Calculations on the gas-phase reaction of IrH(CO)<sub>3</sub> with HI giving the oxidative-addition product IrH<sub>2</sub>I(CO)<sub>3</sub> with CCSD(T)//ωB97X-D3(BJ) (remark: the same calculation in ωB97M-V missed its lab check on transition metals' reaction enthalpies; the path may end in a higher isomer of the product) yield a ΔH<sub>rxn</sub> at 298 K of -141.0 kJ/mol. Calculations on the reaction Ti(Me2amd)3* + F* → Ti vacancy + TiF(Me2amd)3(g) (Me2amd = N,N'-dimethylacetamidinate) at a top Ti atom (originally bonded to 4 O and 2 F) on fluorinated anatase TiO2(101), with 10.3 F per nm² (1.16 nm² cell) with r2SCAN+rVV10 (remark: not checked against measurements; a state may be metastable; crowded by its periodic images) yield a desorption energy of the volatile etch product of 3.16 eV. Calculations on scission of surface-bound CH<sub>3</sub>N(C)CHCO into surface-bound CH<sub>3</sub>N(C)CH and CO on Co(0001) with RPBE//rev-vdW-DF2 (remark: not checked against measurements) yield an energy of reaction with all species adsorbed separately of -0.03 eV. With rev-vdW-DF2, we obtain for an ordered monolayer of the phosphonic acid C11H23O3P (R-PO(OH)2 → RPO3H* + ½ H2, R = undec-10-enyl) on bare Ta(110) (4.35 molecules per nm², 1 per cell) (remark: this kind of calculation missed its lab check; such tilts were far too large) a chain tilt θ<sub>t</sub> away from the perpendicular to the surface of 39 °. With r2SCAN, we obtain for an O atom (neighbours Zn at 1.93 Å (which has 3 O), In at 2.07 Å (4 O), In at 2.14 Å (6 O); 2.59 Å from the defect) at an O vacancy with one H 2.0 Å away (charge 0; as H on metal; the missing O was bonded to 1 In, 1 Ga and 1 Zn; the metals nearest to the vacant site are Ga at 1.7 Å, In at 2.3 Å, Zn at 2.6 Å, Zn at 2.9 Å and Ga at 3.4 Å) in amorphous In-Ga-Zn oxide (In:Ga:Zn = 2:1:1) (remark: a learned potential made the glass; this form is never the stable one in HSE06) a s-orbital spin population in the atom's PAW sphere of 0.002 electrons and a p-electron spin moment of the atom within its PAW sphere of 0.057 electrons. With r2SCAN, we obtain for a Ga atom (bonded to 4 O; 3.06 Å from the defect) at interstitial H (charge -1; as a hydroxyl; nearest metals Ga at 2.6 Å, In at 2.7 Å, In at 2.9 Å, In at 2.9 Å and Ga at 2.9 Å) in a-InGaO (In:Ga = 1:1) (remark: not checked against measurements; a learned potential made the glass; metals trap two of the electrons, and in HSE06 such forms are almost never as stable as charge +1; without the cell's charged background, about 0.2 eV higher per unit of positive charge; with the core hole its sign may differ) a Ga 1s BE shift (initial state only) vs. mean Ga BE of the defect-free film of 0.29 eV and an initial-state contribution to the Ga 1s binding energy shift, referenced to the same atom with no defect present of 0.16 eV. Calculations on ZrCl<sub>4</sub> adsorbate on an InP(100)-(2×2) slab ending in P dimers that each hold one H atom (coverage 0.72 per nm², intact) with rev-vdW-DF2//r2SCAN+rVV10 (remark: not checked against measurements) yield an E<sub>ads</sub> (negative for stable adsorption) of -1.09 eV. Calculations on an O atom (bonded to 2 In, 1 Ga and 1 Zn; 3.90 Å from the defect) at an O vacancy holding two H (charge +2; as one H on metal and a hydroxyl; the missing O was bonded to 2 In and 1 Zn; nearest metals In at 1.8 Å, Zn at 2.5 Å, Zn at 2.7 Å, In at 2.8 Å and Zn at 3.2 Å) in amorphous phase of In-Ga-Zn-O with 2:1:2 cation stoichiometry with HSE06 on r2SCAN geometries (remark: such values missed their lab check; a learned potential made the glass; the structure isn't a minimum in HSE06; includes a lasting rearrangement of the glass) yield a ¹⁷O quadrupole coupling C_Q (eQV_zz/h) of -1.54 MHz. Calculations on a surface N atom (bonded to 2 H and Si, and to Co of the adsorbate; donating an H bond to N; level with the adsorbate-free surface's top heavy atom) beside the adsorbed product of the step Co(CO)3(NO) → Co(CO)2(NO)* + CO on β-Si<sub>3</sub>N<sub>4</sub>(0001) surface with 6.0 NH<sub>2</sub> and 6.0 NH groups per nm² (coverage 0.67 per nm²) with r2SCAN ΔSCF on r2SCAN+rVV10 geometries (remark: its lab check passed, but had no case like this; the product may have lower forms) yield a N 1s BE (vs. E<sub>vac</sub> of the adsorbate-free surface, one-point calibration to experiment) of 402.55 eV, a nitrogen 1s core-electron binding energy shift (ΔCEBE) from the same level in the substrate of 2.13 eV, an initial-state part of BE(N 1s) − BE(substrate N 1s) of 1.63 eV and a N 1s core-level shift from the substrate line (final-state part only) of 0.50 eV. Calculations on substitutional Re on the Si site at the 90° Shockley partial dislocation in silicon (space group Fd-3m) (Burgers vector 1/6⟨112⟩, line along ⟨110⟩, glide plane (111), core structure: glide set, with the double-period reconstruction, one defect per 15.4 Å of line) with dielectric-dependent r2SCAN hybrid on r2SCAN geometries (remark: the same calculation in r2SCAN missed its lab check) yield a segregation energy to the dislocation for charge state -1, sign chosen so that positive means attraction of 0.90 eV. Calculations on Co in the symmetric tilt Σ3(111)/[1-10] GB of fcc Ir (one solute atom per 0.77 nm²) with PBEsol (remark: only its sign in r2SCAN was checked against measurements) yield a change in ideal work of separation per segregant atom, Rice-Wang thermodynamic model, segregant at its most favourable site on either fracture surface (negative if embrittling) of -0.04 eV. Calculations on the (Ge<sub>Al</sub>–C<sub>N</sub>) defect complex in aluminum nitride (charge +1, spin 1/2, about Cs symmetry, nucleus: Ge with 3 N at 1.88 to 1.89 Å and 1 C at 1.89 Å, part of the defect, 1.89 Å from the atom with the most spin) with DD-PBE0 on HSE06 geometries (remark: the isotropic part lacks core polarization) yield an isotropic hyperfine coupling A<sub>iso</sub> of the ⁷³Ge nucleus of 16.2 MHz and a b(⁷³Ge) (hyperfine tensor with A∥ = a + 2b) of 0.35 MHz. Calculations on the (P<sub>C</sub>–F<sub>C</sub>) defect complex in 4H-silicon carbide (4H polytype, charge +1, spin 1/2, on the quasi-cubic site of C and the quasi-cubic site of C, about C1 symmetry, nucleus: Si with 4 C at 1.87 to 1.90 Å, 2.98 Å from the atom with the most spin) with PBEsol on HSE06 geometries yield a Voronoi atomic spin population ρ of 0.017 electrons. With LDA, we obtain for rutile TiO2 with 1 C for Ti in 16 formula units (stress-free, space group Cm, the ideal rutile cell's axes a ≤ b) (remark: not checked against measurements) an a-axis lattice constant of 4.552 Å, a unit-cell dimension b of 4.571 Å, a unit cell parameter c of 2.917 Å, a V per formula unit of 30.35 Å³ and a maximum deviation of the cell angles from 90° of 0.3 °. With r2SCAN+rVV10, we obtain for the reaction Ge2H6(g) + Cl* → GeH3* + GeH3Cl(g) (exchange with a surface group; the two bonds swap partners) at a surface Ge atom on Cl-terminated Ge(110) (1.36 nm² cell) (remark: includes the strain of a crowded layer; other bonds change too; the saddle covers only a later part of the step) a TS distance between the two Ge atoms that become bonded of 5.07 Å, a R(Ge-Cl) in the transition-state geometry, new bond of 3.67 Å, a TS bond length of the Ge–Ge bond that is cleaved of 4.83 Å, a transition-state interatomic distance of the Ge–Cl bond broken in the reaction of 2.63 Å and a lower-bound estimate of the transition structure's imaginary frequency of 32 cm⁻¹. Calculations on B substituting for Si at the coincidence interface of Si-terminated CoSi<sub>2</sub>(111) with bcc Ta(110) (one solute atom per 1.22 nm², matched at 5:8 surface cells, rotated by 24.7°, Ta strained by 0.5% and -1.5%) with PBEsol (remark: the same calculation in r2SCAN missed its lab check; an idealized interface, with no sites tried inside the Ta; the conductor would break within itself first) yield a Rice-Wang change in work of separation per solute atom, solute on the CoSi<sub>2</sub> fracture surface (negative if embrittling) of 0.64 eV.